Simulation summary

alpha-quartz SiO2, (Hf_{Si}–V_{O}) defect complex, charge -1, spin 1/2, about C1 symmetry, nucleus: O with 2 Si at 1.59 to 1.68 Å, 3.87 Å from the atom with the most spin by DD-PBE0 on HSE06 geometries (remark: a lower, rearranged state exists) → a_iso(¹⁷O) -8.30 MHz, electron–nuclear dipolar coupling constant T for ¹⁷O (A∥ = A_iso + 2T) -2.53 MHz, ¹⁷O nuclear quadrupole coupling e²Qq/h -4.96 MHz, ∫(ρ↑ − ρ↓) dV over the atom's Voronoi cell 0.022 electrons
monoclinic HfO2, point defect Fe_{Hf}, charge +2, spin 3, about C1 symmetry, nucleus: O with 1 Fe at 2.21 Å and 2 Hf at 2.22 to 2.26 Å, 2.21 Å from the atom with the most spin by DD-PBE0 on HSE06 geometries (remark: a lower, rearranged state exists) → a_iso(¹⁷O) -16.2 MHz, electron–nuclear dipolar coupling constant T for ¹⁷O (A∥ = A_iso + 2T) -19.7 MHz, ¹⁷O nuclear quadrupole coupling e²Qq/h -13.8 MHz, ∫(ρ↑ − ρ↓) dV over the atom's Voronoi cell 0.946 electrons